Q: What does HSE06-D3(BJ)//r2SCAN+rVV10 give for the ligand transfer F* + PCl3 → Cl* + PFCl2, which hands Cl to a top Zn atom (originally bonded to 4 F and 1 O) on fluorinated ZnO(10-10) in the wurtzite structure, 11.9×10¹⁴ F/cm² (1.34 nm² cell) (remark: not checked against measurements; the product has a lower form; the surface is metastable, as it has a lower form)?
A: The overall reaction energy, separated reactants to separated products is 0.05 eV and the desorption energy of the gaseous reaction product is 0.67 eV.

Q: What does CCSD(T) with a fixed core hole on r2SCAN+rVV10 geometries give for an O atom (bonded to C) of gaseous butanal (isolated molecule)?
A: The ΔBE(O 1s) vs. gas-phase H₂O (reference O bonded to 2 H) is -1.43 eV.